[r2SCAN with semicore states] amorphous In-Ga-Zn oxide (In:Ga:Zn = 1:1:2), O atom (bonded to 3 In and 1 Zn at 1.97 to 2.33 Å), defect-free, quenched sample 4 (remark: such values missed their lab check; a learned potential made the glass): ¹⁷O quadrupole coupling constant (C_Q) = 1.85 MHz
[HSE06 on r2SCAN geometries] amorphous In-Ga-Zn oxide (In:Ga:Zn = 4:2:3), O atom (of a hydroxyl; neighbours Ga at 1.87 Å (which has 4 O), Zn at 1.96 Å (4 O); H at 0.999 Å; 1.0 Å from the defect) at interstitial H (charge -1; as a hydroxyl; nearest metals Ga at 2.4 Å, Zn at 2.6 Å, Zn at 2.8 Å, In at 2.9 Å and Ga at 3.0 Å) (remark: such values missed their lab check; a learned potential made the glass; metals trap two of the electrons, and in HSE06 such forms are almost never as stable as charge +1): ¹⁷O quadrupole coupling constant (C_Q) = 5.41 MHz, electric field gradient asymmetry parameter = 0.69